formula & symmetry & system & functional & remark & result \\
\hline
amorphous In-Zn-O with In:Zn = 1:1 & - & O atom (of a hydroxyl; neighbours Zn at 2.08 Å (which has 4 O), Zn at 2.08 Å (4 O), Zn at 2.23 Å (4 O); H at 0.971 Å; 0.97 Å from the defect) at interstitial H (charge +1; as a hydroxyl; nearest metals Zn at 2.5 Å, Zn at 2.6 Å, Zn at 2.6 Å, Zn at 2.7 Å and Zn at 2.7 Å), 1 eV broadening applied, energy calibrant: measured ZnO peak & LAK with a full core hole on r²SCAN geometries & such values missed their lab check; a learned potential made the glass; the structure isn't a minimum in HSE06; includes a lasting rearrangement of the glass & oxygen K-edge XAS onset (0.25 Mb cross-section threshold) 533.57 eV; O K-edge XAS intensity-weighted average energy (IWAE, 528–548 eV) 539.14 eV; X-ray absorption peak energy Ep (O K edge, 1st of 2 peaks) 535.4 eV; O K-edge NEXAFS peak energy (2nd peak out of 2) 543.5 eV \\
zinc-blende GeSi & - & W(Ge) center & DFT-r2SCAN & the spin is unsure & unpaired-electron count n_unp at a net charge of 0 2; unpaired-electron count n_unp at a net charge of -1 1; unpaired-electron count n_unp at a net charge of -2 0.0; on-site magnetic moment of W in the 0 charge state, integrated over the PAW sphere 1.52 μ_B; on-site magnetic moment of W in the -1 charge state, integrated over the PAW sphere 0.76 μ_B \\
reaction Ru(CH2CHCH2)2(cod)* + O* → Ru(CH2CHCH2)2* + cyclo[CH(O)CH2CH2CHCHCH2CH2CH]* on Ru(0001) & - & cod: 1,5-cyclooctadiene & RPBE//rev-vdW-DF2 & this method puts whole depositions too far uphill & reaction energy with each species adsorbed separately -0.18 eV \\
H_i point defect near the interface of a-Al2O3 on a-In3GaZn2O8 & - & 3.2 Å from interface 1 in a-Al2O3, bonded to 1 O for q = +1 and to 3 Al for q = -1 & DFT-r2SCAN & one site in one model; one charge is only metastable; the same calculation in HSE06 missed its lab check & Et − Ev (+1/0), a-In3GaZn2O8 4.27 eV; Et − Ev (+1/-1), a-In3GaZn2O8 2.86 eV; Et − Ev (0/-1), a-In3GaZn2O8 1.45 eV \\
CH3Cl/ScSi(010) (Sc/Si-terminated, axis convention c < a < b) & - & - & detailed balance with unit sticking on optB88-vdW//rev-vdW-DF2 & the same calculation in rev-vdW-DF2 missed its lab check on binding energies; the program warned about an electronic state & base-10 logarithm of the desorption rate constant in s⁻¹ at 200 °C 8.2; base-10 logarithm of the desorption rate constant in s⁻¹ at 300 °C 9.3; base-10 logarithm of the desorption rate constant in s⁻¹ at 400 °C 10.0 \\
β-ZrF4(100) & - & ligand transfer F* + AlCl(CH3)2 → CH3* + AlFCl(CH3), which hands CH3 to a top Zr atom (originally bonded to 6 F), 1.54 nm² cell & r²SCAN+rVV10 & this method missed its lab check on barriers; a higher saddle may lie on the way; the barrier may be largely the molecule's release from another site & activation barrier relative to the adsorbed state 0.90 eV; energy of the transition state relative to the isolated reactants -0.92 eV; backward barrier from the adsorbed product state 0.62 eV; largest cumulative energy rise from any state to a later one on the reaction and desorption pathway 2.22 eV \\
isolated Ag atom on suspended single-layer h-BN with a V_B defect whose 3 nearest-neighbour atoms are replaced by O & - & - & HSE06+rVV10 on r²SCAN+rVV10 geometries & the same calculation in r2SCAN+rVV10 missed its lab check & adsorption energy at the most stable site, relative to the isolated atom (positive = bound) 0.23 eV; energy at the penetration transition state, referenced to the free atom 3.69 eV; energy at the global minimum site vs. adatom on the pristine sheet -0.05 eV; energy difference between the penetration transition state and an adatom on the pristine sheet, positive if the transition state is higher 3.86 eV \\
CH2CHCHC(ads) → CHCHCHC(ads) + H(ads) on Al3Sc(111) with mixed Al/Sc termination & - & - & rev-vdW-DF2 & this method missed its lab check & intrinsic activation energy of the surface step, from the adsorbed reactant 0.88 eV \\
dissociation of adsorbed TiBr3 into TiBr2* and Br* on Al-terminated Al3Ti(110) & - & - & harmonic transition-state theory on RPBE//rev-vdW-DF2 & the program warned about an electronic state; no saddle was found on the path & decadic logarithm of the forward rate coefficient in s⁻¹ at 200 °C 11.2; decadic logarithm of the forward rate coefficient in s⁻¹ at 300 °C 11.6; decadic logarithm of the forward rate coefficient in s⁻¹ at 400 °C 12.0 \\
H loss from CHNH* to give CNH* and H* on Si-terminated C49-TiSi2(021) (a axis shortest, b axis longest) & - & - & harmonic transition-state theory on rev-vdW-DF2 & this method missed its lab check on barriers & decadic logarithm of the forward rate coefficient in s⁻¹ at 200 °C 7.4; decadic logarithm of the forward rate coefficient in s⁻¹ at 300 °C 8.4; decadic logarithm of the forward rate coefficient in s⁻¹ at 400 °C 9.0; log10 of the reverse rate constant in s⁻¹ at 300 °C, per site at unit coverages 9.5 \\
bixbyite indium oxide & - & O(i)–O(i) complex, lowest formation energy configuration for each q & DFT-HSE06 & the supercell may bias an open shell's anisotropy; not checked against measurements & (+1/0) charge transition level above the VBM at -1.5% hydrostatic volume change 1.081 eV; (+1/0) charge transition level above the VBM at +1.5% hydrostatic volume change 1.129 eV; Ev-referenced +1/0 charge-state transition energy at -2% biaxial strain in the (001) plane, most favourable orientation 1.014 eV; Ev-referenced +1/0 charge-state transition energy at +2% biaxial strain in the (001) plane, most favourable orientation 1.118 eV; ε(+1/0) − E_VBM for the lowest-energy orientation under [110] uniaxial stress at -1% strain 1.103 eV; ε(+1/0) − E_VBM for the lowest-energy orientation under [110] uniaxial stress at +1% strain 1.118 eV \\
C2H4 on the bare AlN(10-10) surface & - & associative (non-dissociative) adsorption at 1.08 nm⁻² & r²SCAN+rVV10 & not checked against measurements & binding energy to the surface (negative if bound) -1.70 eV \\
bare W(110) surface & - & reaction HfCp(OMe)3 → C8H13HfO3* + H* (by C-H scission; HfCp(OMe)3 = (cyclopentadienyl)trimethoxohafnium) at a full inhibitor layer of (dimethylamino)trimethylsilane (bound by SiMe3(NMe2) → SiC5H14N* + ½ H2; 2.0 per nm²), A = 1.48 nm², P = 10 Pa & transition-state theory on optB88-vdW//r²SCAN+rVV10 & not checked against measurements; assumes that the H is carried off; the inhibitors move aside, over an unknown barrier; with estimated vibrations & log₁₀ of the net reaction rate per surface site (s⁻¹) at 150 °C, side reactions ignored -7.5; log₁₀ of the net reaction rate per surface site (s⁻¹) at 250 °C, side reactions ignored -7.5; log₁₀ of the net reaction rate per surface site (s⁻¹) at 350 °C, side reactions ignored -7.5 \\
Pd2Tl & Pnma & r2SCAN-relaxed structure, b < a < c & LAK & - & ballistic conductance per unit area across the (001) plane 0.598 ×10¹⁵ S/m²; ballistic conductance per unit area across the (100) plane 0.337 ×10¹⁵ S/m²; ballistic conductance per unit area across the (010) plane 0.516 ×10¹⁵ S/m²; ballistic conductance per unit area across the (110) plane 0.469 ×10¹⁵ S/m²; ballistic conductance per unit area across the (101) plane 0.436 ×10¹⁵ S/m²; ballistic conductance per unit area across the (011) plane 0.579 ×10¹⁵ S/m² \\
a-TiO2 slab with 4.1 surface OH per nm² & - & H2 adsorbed on a full inhibitor layer of acetylacetone (enol) (bound by Hacac + OH* → C5H7O2* + H2O; 2.0 per nm²), A = 1.46 nm², P = 10 Pa & transition-state theory on ωB97M-V//r²SCAN+rVV10 & r2SCAN+rVV10 missed its lab check on layers' densities and losses; one patch of a glass that a learned potential made & log10 of the fractional coverage of physisorbed or chemisorbed intact molecules in equilibrium with the gas at 250 °C, not counting reactions -7.5 \\
gas-phase dissociative electron attachment e⁻ + GaMe3(PH3) → GaMe2(PH3)⁻ + CH3 & - & - & PBE0-D3(BJ)//ωB97X-D3(BJ) & not checked against measurements & 0 K thermochemical threshold energy 2.40 eV \\
fragmentation of surface-bound CH3N(CH2)NH2 into surface-bound CH3NCH2 and NH2 on the (001) face of beta-Mo2N terminated by molybdenum and nitrogen & - & - & optB88-vdW//rev-vdW-DF2 & the same calculation in rev-vdW-DF2 missed its lab check & intrinsic activation energy of the surface step, from the adsorbed reactant 0.27 eV \\
near-interface Si dangling bond with three Si neighbours in Al:HfO2/SiO2/Si(001) & - & d = 0.7 Å into Si, interface 4: lower Si(001)/SiO2 & DFT-r2SCAN & one site in one model; shallow levels aren't counted & stable defect charge at EF − EV = 0, with EV that of Si 0.00 e; thermodynamically stable charge state for EF at the Si CBM -1 e \\
amorphous multicomponent oxide with In, Ga and Zn cations in a mole ratio of 5:1:3 & - & O atom (bonded to 3 In and 1 Zn at 2.02 to 2.31 Å), pristine structure from quench run 3 & DFT-r2SCAN & such values missed their lab check; a learned potential made the glass & ¹⁷O quadrupole coupling constant (C_Q) 3.21 MHz; electric-field-gradient (EFG) asymmetry η 0.63 \\
B in place of one Ta atom 1.2 Å below the Si-terminated TaSi2(10-12) surface & - & B relaxes off the site & RPBE on rescaled rev-vdW-DF2 geometries & the same calculation in rev-vdW-DF2 missed its lab check on pure metals; metastable, as the impurity lies over 1 eV lower away from the site & B-on-Ta defect formation energy E_f (chemical potentials: gas-phase BH3 − 3/2 H2 for B, elemental solid for Ta) 2.58 eV \\
a-SiO2 slab with 4.1 surface OH per nm² & - & reaction O-H* + Ru(EtCp)2 → O-Ru(EtCp)* + EtCpH (Ru(EtCp)2 = bis(ethylcyclopentadienyl)ruthenium) at a full inhibitor layer of butanoic acid (bound by nPrCOOH + OH* → C4H7O2* + H2O; 3.4 per nm²), less one molecule per cell,, in-plane cell area 1.45 nm² & optB88-vdW//r²SCAN+rVV10 & not checked against measurements; one patch of a glass that a learned potential made; the separated products may be too high; the slab has a lower form & reaction energy from the separated reactants to the separated products 1.34 eV \\
gaseous SnMe3(NMe2) & - & name: (dimethylamido)trimethyltin & ωB97X-D3(BJ) & - & Hirshfeld partial charge on tin 0.56 e; stockholder (Hirshfeld) charge on each methyl ligand -0.11 e; net Hirshfeld charge on the dimethylamide ligand -0.21 e \\
o-Hf0.5Zr0.5O2 layer with a TiN(111) electrode on each side & - & Hf atom (bonded to 6 O at 2.04 to 2.42 Å; 2.7 Å into the orthorhombic Hf0.5Zr0.5O2 from the electrode's outer plane that the polarization points away from) in a stack & PBEsol ΔSCF on r²SCAN geometries & atoms' shifts narrowly missed their lab check; one small model of the interface; the stack's own moments are left out; a final state screened by an electron from the metal, up to 1 eV under the poorly screened one; the oxide's binding energies are probably too high & Hf 4f BE shift vs. HfF4(g) (solid from EF, gas from E_vac) -8.61 eV \\
gas-phase DEA channel CH2=CHCN + e⁻ → CH2CCN⁻ + H & - & parent molecule: acrylonitrile & ωB97M-V//ωB97X-D3(BJ) & not checked against measurements & 0 K thermochemical threshold energy 2.50 eV \\